We ran PET-OMat-S (machine-learned potential) on Sc5PdGa4 (P4/mmm) and found that its bulk modulus is 82 GPa.
When GeTiO3 (P4mm, #99) is calculated with r²SCAN, the volume is 13 Å³ per atom.
When ZnPd2In (P63/mmc, #194) is calculated with PET-OMat-S (machine-learned potential), the formation energy is -0.4 eV per atom.
When cyclododecasulfur (S) ((001) biaxial strain, ε∥ = +3%, ε⊥ = 0) is calculated with GW (G0W0@r2SCAN), the calculated band gap is 3.9 eV. Experiment gives unstrained S (orthorhombic, Fddd) a band gap of 2.6 eV.
We ran HSE06 on Mn3ZnC2 (P63/mmc, #194) (ferromagnetic) and found that its net magnetic moment is 1.5 μB per atom.
We ran rev-vdW-DF2 on ZrS2O8 (C2/m) (on the lattice of PtS2O8) and found that its calculated band gap is 3.5 eV.
We ran PBEsol on YSc2InN4 (P2/m, #10) and found that its lowest optical phonon at the zone centre (negative if imaginary) is 113.5 cm⁻¹.
When Ti6ZnBi2 (P-62m, #189) is calculated with LDA (remark: doubtful: it includes the strain energy of another functional's geometry), the formation energy is -0.2 eV per atom.
When Mn7Ni (Pmmm) (+4.5% biaxial strain in the (001) plane, other dimensions held) is calculated with SevenNet-0 (machine-learned potential), the energy relative to the unstrained cell is 58.10 meV/atom and the mean in-plane stress, positive in tension is 17.17 GPa.
We ran r2SCAN+rVV10 on Ti2Nb4Ni9 (P-1, #2) (remark: doubtful: it includes the strain energy of another functional's geometry) and found that its energy relative to the Cm order is 0.513 meV/atom.
We ran r²SCAN on ZrFe5B2 (Immm, #71) and found that its density of states within about 0.2 eV of the Fermi level is 0.335 states/eV per atom, its spin polarisation near the Fermi level is 2.31 % and its largest spin moment on one atom is 2.422 μB.
When InGa4N5 (Cm, #8) (under 3 GPa) is calculated with r²SCAN, the longest distance from Ga to its first shell of neighbours is 1.962 Å and the change in volume is -1.581 %.
When DySnO (P4/nmm, #129) is calculated with PBEsol+U (remark: not the ground state), the net magnetic moment is 1.7 μB per atom.
When AgCuCoSn (Pmmm, #47) is calculated with r²SCAN, the lowest optical phonon at the zone centre (negative if imaginary) is 74.20 cm⁻¹.
When Ba2Zn7Tl (P-4m2, #115) is calculated with PBEsol, the volume is 22 Å³ per atom.
When CuPtCo2O4 (P2/c, #13) is calculated with r²SCAN, the volume is 10 Å³ per atom.